Relaxed structures from a DFT study of these cases:
- the reaction CuCl(CO)* + CO(g) → CuCl(CO)2* at a top Cu atom (originally bonded to 1 O) on bare Cu2O(111)
- the reaction CuCl(CO)2* + H* (on O) → Cu vacancy holding 1 H + CuCl(CO)2(g) at a top Cu atom (originally bonded to 1 O) on bare Cu2O(111)
- the reaction Cu* + HCl(g) + 2 CO(g) → Cu vacancy holding 1 H + CuCl(CO)2(g) at a top Cu atom (originally bonded to 1 O) on bare Cu2O(111)
- the vacancy left by removing a top Cu atom (originally bonded to 1 O) and putting 1 H in its place on bare Cu2O(111)
- the etch reaction 1/2 Cu2O(s) + HCl(g) + 2 CO(g) → CuCl(CO)2(g) + 0.5 H2O(g) of bulk Cu2O (Pn-3m)
- a top Cu atom (originally bonded to 1 O) carrying 1 Cl and 1 CO (the surface has 1 H on its O atoms) on bare Cu2O(111)
- a top Cu atom (originally bonded to 1 O) carrying 1 Cl and 2 CO (the surface has 1 H on its O atoms) on bare Cu2O(111)

They can include metastable forms and reference structures, such as a clean host or a free molecule. Learned potentials proposed many of the starting structures, and made any amorphous part.

A slab (2 C, 1 Cl, 64 Cu, 1 H and 34 O atoms), relaxed in r2SCAN+rVV10 with the first 48 atoms held:
102
Lattice="11.9648 0 0 -5.9824 10.3618 0 0 0 27.5" pbc="T T F"
O 3.5 1.739 6
O 9.482 1.739 6
O 0.509 6.92 6
O 6.491 6.92 6
Cu -1.04 2.603 6.627
Cu 4.942 2.603 6.627
Cu -4.031 7.784 6.627
Cu 1.951 7.784 6.627
Cu 3.378 0.077 6.687
Cu 9.361 0.077 6.687
Cu 2.124 2.662 6.716
Cu 8.107 2.662 6.716
Cu 0.387 5.258 6.687
Cu 6.369 5.258 6.687
Cu -0.867 7.843 6.716
Cu 5.116 7.843 6.716
O 0.505 3.472 7.111
O 6.487 3.472 7.111
O -2.486 8.653 7.111
O 3.496 8.653 7.111
Cu -2.011 4.684 7.224
Cu 3.971 4.684 7.224
Cu -5.002 9.865 7.224
Cu 0.98 9.865 7.224
O -0.15 0.395 8.472
O 5.833 0.395 8.472
O -3.141 5.576 8.472
O 2.841 5.576 8.472
Cu 0.05 3.676 8.914
Cu 6.032 3.676 8.914
Cu -2.941 8.857 8.914
Cu 3.041 8.857 8.914
Cu 1.334 1.229 9.211
Cu 4.325 1.218 9.158
Cu 7.316 1.229 9.211
Cu 10.307 1.218 9.158
Cu -1.658 6.41 9.211
Cu 1.334 6.399 9.158
Cu 4.325 6.41 9.211
Cu 7.316 6.399 9.158
Cu 2.772 3.872 9.252
Cu 8.754 3.872 9.252
Cu -0.219 9.053 9.252
Cu 5.763 9.053 9.252
O 2.842 2.11 9.836
O 8.824 2.11 9.836
O -0.149 7.291 9.836
O 5.833 7.291 9.836
O -0.138 3.837 10.723
O 5.589 3.926 10.698
O 2.712 8.918 10.739
O -3.159 9.043 10.75
Cu -1.683 10.049 11.263
Cu -0.19 2.089 11.366
Cu -1.669 4.641 11.388
Cu 7.125 4.705 11.388
Cu -3.216 7.294 11.37
Cu 4.208 9.803 11.416
Cu 1.297 9.897 11.44
Cu 5.7 2.239 11.469
Cu 1.328 4.695 11.52
Cu -4.662 9.86 11.465
Cu 4.164 4.77 11.576
Cu 2.685 7.234 11.562
Cu 2.814 2.092 11.673
Cu 8.793 2.111 11.667
Cu -0.141 7.103 11.694
Cu 5.842 7.417 11.667
O 8.725 5.501 11.864
O 11.719 0.34 11.996
O 5.816 0.499 12.045
O 2.714 5.578 12.322
Cu -0.62 9.638 13.405
O 2.746 2.087 13.513
O 8.803 2.176 13.502
Cu -1.411 2.945 13.496
Cu 1.011 2.921 13.483
O 5.852 7.501 13.506
Cu 4.298 3.067 13.636
Cu 7.243 3.14 13.621
Cu -0.21 4.956 13.629
Cu 5.846 5.66 13.642
O -0.147 6.846 13.551
Cu 8.721 0.352 13.705
Cu -3.059 5.663 13.679
Cu 1.256 8.024 13.727
Cu 4.204 8.31 13.689
Cu -0.152 0.584 13.836
Cu -4.457 8.287 13.786
Cu 2.92 0.278 13.855
O 5.751 3.958 14.2
Cu -1.628 7.77 14.221
O 2.648 9.014 14.278
O -2.953 8.98 14.548
O -2.416 6.142 15.316
Cu -0.178 3.29 15.607
Cl 0.068 0.838 15.926
H -3.107 6.479 15.9
C 1.421 4.048 16.106
C -1.884 3.417 16.316
O 2.43 4.548 16.254
O 9.007 3.371 16.674

A slab (2 C, 1 Cl, 64 Cu, 1 H and 34 O atoms), relaxed in r2SCAN+rVV10 with the first 48 atoms held:
102
Lattice="11.9648 0 0 -5.9824 10.3618 0 0 0 27.5" pbc="T T F"
O 3.5 1.739 6
O 9.482 1.739 6
O 0.509 6.92 6
O 6.491 6.92 6
Cu -1.04 2.603 6.627
Cu 4.942 2.603 6.627
Cu -4.031 7.784 6.627
Cu 1.951 7.784 6.627
Cu 3.378 0.077 6.687
Cu 9.361 0.077 6.687
Cu 2.124 2.662 6.716
Cu 8.107 2.662 6.716
Cu 0.387 5.258 6.687
Cu 6.369 5.258 6.687
Cu -0.867 7.843 6.716
Cu 5.116 7.843 6.716
O 0.505 3.472 7.111
O 6.487 3.472 7.111
O -2.486 8.653 7.111
O 3.496 8.653 7.111
Cu -2.011 4.684 7.224
Cu 3.971 4.684 7.224
Cu -5.002 9.865 7.224
Cu 0.98 9.865 7.224
O -0.15 0.395 8.472
O 5.833 0.395 8.472
O -3.141 5.576 8.472
O 2.841 5.576 8.472
Cu 0.05 3.676 8.914
Cu 6.032 3.676 8.914
Cu -2.941 8.857 8.914
Cu 3.041 8.857 8.914
Cu 1.334 1.229 9.211
Cu 4.325 1.218 9.158
Cu 7.316 1.229 9.211
Cu 10.307 1.218 9.158
Cu -1.658 6.41 9.211
Cu 1.334 6.399 9.158
Cu 4.325 6.41 9.211
Cu 7.316 6.399 9.158
Cu 2.772 3.872 9.252
Cu 8.754 3.872 9.252
Cu -0.219 9.053 9.252
Cu 5.763 9.053 9.252
O 2.842 2.11 9.836
O 8.824 2.11 9.836
O -0.149 7.291 9.836
O 5.833 7.291 9.836
O -0.139 3.84 10.723
O 5.586 3.929 10.697
O 2.718 8.926 10.741
O -3.166 9.039 10.751
Cu -1.683 10.03 11.269
Cu -0.196 2.094 11.368
Cu -1.671 4.644 11.388
Cu 7.128 4.713 11.364
Cu -3.203 7.292 11.372
Cu 4.207 9.817 11.423
Cu -4.67 9.865 11.45
Cu 1.304 9.912 11.429
Cu 5.696 2.239 11.456
Cu 1.327 4.695 11.52
Cu 2.706 7.237 11.546
Cu 4.157 4.771 11.56
Cu 2.805 2.084 11.673
Cu 8.801 2.109 11.669
Cu -0.171 7.11 11.693
Cu 5.838 7.439 11.666
O 8.721 5.5 11.868
O 11.721 0.347 12.002
O 5.811 0.497 12.031
O 2.715 5.583 12.313
Cu -0.626 9.683 13.435
O 2.752 2.092 13.513
O 8.807 2.191 13.505
Cu 1.01 2.924 13.485
Cu -1.415 2.975 13.496
O 5.841 7.543 13.504
Cu 4.301 3.081 13.626
Cu 7.249 3.152 13.636
Cu -0.199 4.975 13.628
Cu 5.83 5.703 13.635
O -0.16 6.871 13.551
Cu 8.725 0.368 13.725
Cu -3.03 5.663 13.679
Cu 4.195 8.351 13.707
Cu -0.19 0.595 13.844
Cu 1.23 8.052 13.754
Cu -4.471 8.316 13.812
Cu 2.951 0.289 13.877
O 5.75 3.993 14.16
Cu -1.637 7.798 14.236
O 2.628 9.03 14.298
O -2.968 8.997 14.582
O -2.4 6.179 15.313
Cu -0.175 3.299 15.606
Cl 0.036 0.847 15.934
H -3.1 6.505 15.893
C 1.439 4.032 16.095
O 2.46 4.512 16.234
C -1.877 3.445 16.319
O 9.014 3.41 16.679

A slab (2 C, 1 Cl, 64 Cu, 1 H and 34 O atoms), relaxed in r2SCAN+rVV10 with the first 48 atoms held:
102
Lattice="11.9648 0 0 -5.9824 10.3618 0 0 0 27.5" pbc="T T F"
O 3.5 1.739 6
O 9.482 1.739 6
O 0.509 6.92 6
O 6.491 6.92 6
Cu -1.04 2.603 6.627
Cu 4.942 2.603 6.627
Cu -4.031 7.784 6.627
Cu 1.951 7.784 6.627
Cu 3.378 0.077 6.687
Cu 9.361 0.077 6.687
Cu 2.124 2.662 6.716
Cu 8.107 2.662 6.716
Cu 0.387 5.258 6.687
Cu 6.369 5.258 6.687
Cu -0.867 7.843 6.716
Cu 5.116 7.843 6.716
O 0.505 3.472 7.111
O 6.487 3.472 7.111
O -2.486 8.653 7.111
O 3.496 8.653 7.111
Cu -2.011 4.684 7.224
Cu 3.971 4.684 7.224
Cu -5.002 9.865 7.224
Cu 0.98 9.865 7.224
O -0.15 0.395 8.472
O 5.833 0.395 8.472
O -3.141 5.576 8.472
O 2.841 5.576 8.472
Cu 0.05 3.676 8.914
Cu 6.032 3.676 8.914
Cu -2.941 8.857 8.914
Cu 3.041 8.857 8.914
Cu 1.334 1.229 9.211
Cu 4.325 1.218 9.158
Cu 7.316 1.229 9.211
Cu 10.307 1.218 9.158
Cu -1.658 6.41 9.211
Cu 1.334 6.399 9.158
Cu 4.325 6.41 9.211
Cu 7.316 6.399 9.158
Cu 2.772 3.872 9.252
Cu 8.754 3.872 9.252
Cu -0.219 9.053 9.252
Cu 5.763 9.053 9.252
O 2.842 2.11 9.836
O 8.824 2.11 9.836
O -0.149 7.291 9.836
O 5.833 7.291 9.836
O -0.295 3.932 10.693
O 5.629 3.9 10.718
O -3.244 9.087 10.732
O 2.842 8.878 10.75
Cu 5.785 2.133 11.281
Cu -1.68 9.879 11.344
Cu -0.297 2.218 11.425
Cu -1.789 4.781 11.415
Cu 1.373 9.79 11.413
Cu 1.209 4.737 11.462
Cu 4.129 4.716 11.489
Cu 7.115 4.744 11.457
Cu 2.762 7.18 11.537
Cu -3.257 7.388 11.479
Cu 4.272 9.84 11.452
Cu -4.705 9.964 11.474
Cu 8.6 2.124 11.655
Cu 2.664 2.194 11.675
Cu -0.199 7.324 11.675
Cu 5.867 7.321 11.665
O 5.851 0.368 11.899
O -0.252 0.476 12.063
O 8.648 5.624 12.06
O 2.656 5.495 12.246
Cu -1.737 3.175 13.356
Cu 5.114 1.045 13.5
O 8.533 2.221 13.486
O 2.391 2.361 13.511
Cu -0.407 5.356 13.504
O -0.228 7.263 13.519
O 5.922 7.351 13.499
Cu 0.707 3.241 13.561
Cu 8.686 0.401 13.715
Cu 1.343 8.226 13.678
Cu 4.334 8.257 13.715
Cu -0.557 0.989 13.814
Cu 6.893 2.984 13.827
Cu -2.945 5.338 13.829
Cu 5.75 5.536 13.758
Cu -4.52 8.339 13.768
Cu -1.71 8.326 13.774
Cu 2.698 0.577 13.857
Cu 4.023 3.117 13.905
O 2.827 9.059 14.26
O -3.111 9.25 14.426
O 5.507 3.913 14.501
C 0.983 4.779 14.766
O 1.948 5.262 15.196
O -2.54 4.945 15.574
Cl -0.802 1.721 15.801
Cu -0.72 4.15 15.757
H -2.648 5.728 16.126
C -0.039 4.404 17.477
O 0.398 4.523 18.51

A slab (2 C, 1 Cl, 64 Cu, 1 H and 34 O atoms), relaxed in r2SCAN+rVV10 with the first 48 atoms held:
102
Lattice="11.9648 0 0 -5.9824 10.3618 0 0 0 27.5" pbc="T T F"
O 3.5 1.739 6
O 9.482 1.739 6
O 0.509 6.92 6
O 6.491 6.92 6
Cu -1.04 2.603 6.627
Cu 4.942 2.603 6.627
Cu -4.031 7.784 6.627
Cu 1.951 7.784 6.627
Cu 3.378 0.077 6.687
Cu 9.361 0.077 6.687
Cu 2.124 2.662 6.716
Cu 8.107 2.662 6.716
Cu 0.387 5.258 6.687
Cu 6.369 5.258 6.687
Cu -0.867 7.843 6.716
Cu 5.116 7.843 6.716
O 0.505 3.472 7.111
O 6.487 3.472 7.111
O -2.486 8.653 7.111
O 3.496 8.653 7.111
Cu -2.011 4.684 7.224
Cu 3.971 4.684 7.224
Cu -5.002 9.865 7.224
Cu 0.98 9.865 7.224
O -0.15 0.395 8.472
O 5.833 0.395 8.472
O -3.141 5.576 8.472
O 2.841 5.576 8.472
Cu 0.05 3.676 8.914
Cu 6.032 3.676 8.914
Cu -2.941 8.857 8.914
Cu 3.041 8.857 8.914
Cu 1.334 1.229 9.211
Cu 4.325 1.218 9.158
Cu 7.316 1.229 9.211
Cu 10.307 1.218 9.158
Cu -1.658 6.41 9.211
Cu 1.334 6.399 9.158
Cu 4.325 6.41 9.211
Cu 7.316 6.399 9.158
Cu 2.772 3.872 9.252
Cu 8.754 3.872 9.252
Cu -0.219 9.053 9.252
Cu 5.763 9.053 9.252
O 2.842 2.11 9.836
O 8.824 2.11 9.836
O -0.149 7.291 9.836
O 5.833 7.291 9.836
O -0.135 3.839 10.723
O 5.588 3.926 10.698
O 2.713 8.916 10.739
O -3.159 9.042 10.75
Cu -1.683 10.048 11.263
Cu -0.189 2.091 11.365
Cu -1.669 4.641 11.386
Cu 7.124 4.706 11.391
Cu -3.216 7.293 11.369
Cu 4.208 9.803 11.418
Cu 1.299 9.897 11.44
Cu 5.698 2.24 11.472
Cu 1.33 4.696 11.522
Cu -4.662 9.858 11.465
Cu 4.164 4.768 11.58
Cu 2.687 7.233 11.565
Cu 2.821 2.097 11.672
Cu 8.795 2.109 11.666
Cu -0.143 7.105 11.695
Cu 5.842 7.41 11.667
O 8.726 5.5 11.864
O 11.721 0.342 11.994
O 5.816 0.499 12.044
O 2.715 5.579 12.326
Cu -0.618 9.637 13.403
O 2.749 2.094 13.511
O 8.807 2.168 13.501
Cu -1.411 2.948 13.496
Cu 1.012 2.926 13.482
O 5.853 7.494 13.506
Cu 4.304 3.07 13.64
Cu 7.249 3.135 13.622
Cu -0.214 4.959 13.63
Cu 5.851 5.652 13.642
O -0.149 6.851 13.551
Cu 8.723 0.343 13.699
Cu -3.05 5.658 13.678
Cu 1.26 8.022 13.725
Cu 4.206 8.304 13.691
Cu -0.144 0.578 13.834
Cu -4.462 8.29 13.787
Cu 2.919 0.284 13.856
O 5.759 3.952 14.21
Cu -1.632 7.774 14.221
O 2.651 9.009 14.284
O -2.958 8.984 14.545
O -2.41 6.141 15.315
Cu -0.175 3.287 15.606
Cl 0.077 0.833 15.923
H -3.105 6.469 15.899
C 1.426 4.039 16.107
C -1.881 3.409 16.313
O 2.441 4.529 16.254
O 9.008 3.363 16.669

A slab (2 C, 1 Cl, 64 Cu, 1 H and 34 O atoms), relaxed in r2SCAN+rVV10 with the first 48 atoms held:
102
Lattice="11.9648 0 0 -5.9824 10.3618 0 0 0 27.5" pbc="T T F"
O 3.5 1.739 6
O 9.482 1.739 6
O 0.509 6.92 6
O 6.491 6.92 6
Cu -1.04 2.603 6.627
Cu 4.942 2.603 6.627
Cu -4.031 7.784 6.627
Cu 1.951 7.784 6.627
Cu 3.378 0.077 6.687
Cu 9.361 0.077 6.687
Cu 2.124 2.662 6.716
Cu 8.107 2.662 6.716
Cu 0.387 5.258 6.687
Cu 6.369 5.258 6.687
Cu -0.867 7.843 6.716
Cu 5.116 7.843 6.716
O 0.505 3.472 7.111
O 6.487 3.472 7.111
O -2.486 8.653 7.111
O 3.496 8.653 7.111
Cu -2.011 4.684 7.224
Cu 3.971 4.684 7.224
Cu -5.002 9.865 7.224
Cu 0.98 9.865 7.224
O -0.15 0.395 8.472
O 5.833 0.395 8.472
O -3.141 5.576 8.472
O 2.841 5.576 8.472
Cu 0.05 3.676 8.914
Cu 6.032 3.676 8.914
Cu -2.941 8.857 8.914
Cu 3.041 8.857 8.914
Cu 1.334 1.229 9.211
Cu 4.325 1.218 9.158
Cu 7.316 1.229 9.211
Cu 10.307 1.218 9.158
Cu -1.658 6.41 9.211
Cu 1.334 6.399 9.158
Cu 4.325 6.41 9.211
Cu 7.316 6.399 9.158
Cu 2.772 3.872 9.252
Cu 8.754 3.872 9.252
Cu -0.219 9.053 9.252
Cu 5.763 9.053 9.252
O 2.842 2.11 9.836
O 8.824 2.11 9.836
O -0.149 7.291 9.836
O 5.833 7.291 9.836
O -0.139 3.839 10.722
O 5.587 3.93 10.697
O 2.719 8.925 10.741
O -3.165 9.04 10.751
Cu -1.683 10.03 11.269
Cu -0.197 2.093 11.368
Cu -1.671 4.644 11.389
Cu 7.129 4.713 11.364
Cu -3.203 7.293 11.372
Cu 4.207 9.816 11.423
Cu 1.305 9.912 11.429
Cu 5.696 2.239 11.456
Cu 1.327 4.694 11.52
Cu 2.707 7.236 11.547
Cu -4.67 9.866 11.45
Cu 4.157 4.77 11.559
Cu 2.804 2.083 11.673
Cu 8.801 2.108 11.669
Cu -0.171 7.11 11.693
Cu 5.839 7.437 11.666
O 8.722 5.5 11.869
O 11.721 0.346 12.002
O 5.812 0.497 12.031
O 2.715 5.581 12.313
Cu -0.624 9.681 13.433
O 2.753 2.091 13.513
O 8.807 2.189 13.505
Cu 1.011 2.921 13.485
Cu -1.414 2.973 13.496
O 5.844 7.54 13.504
Cu 4.303 3.079 13.626
Cu 7.25 3.149 13.637
Cu -0.197 4.973 13.628
Cu 5.833 5.701 13.636
O -0.158 6.869 13.551
Cu 8.726 0.366 13.724
Cu -3.031 5.665 13.68
Cu 4.197 8.349 13.705
Cu -0.189 0.595 13.845
Cu 1.232 8.05 13.752
Cu -4.468 8.314 13.81
Cu 2.953 0.288 13.875
O 5.751 3.991 14.162
Cu -1.635 7.796 14.236
O 2.631 9.028 14.297
O -2.966 8.996 14.581
O -2.399 6.179 15.314
Cu -0.176 3.297 15.606
Cl 0.038 0.845 15.934
H -3.097 6.507 15.894
C 1.437 4.029 16.1
O 2.458 4.507 16.244
C -1.88 3.44 16.315
O 9.009 3.406 16.673

A molecule (2 C, 1 Cl, 1 Cu and 2 O atoms), relaxed in r2SCAN+rVV10:
6
pbc="F F F"
Cu 0.166 0.16 0.239
Cl 1.219 1.198 1.772
C 0.267 0.885 -1.442
O 0.364 1.375 -2.456
C -0.738 -1.348 0.757
O -1.277 -2.27 1.13
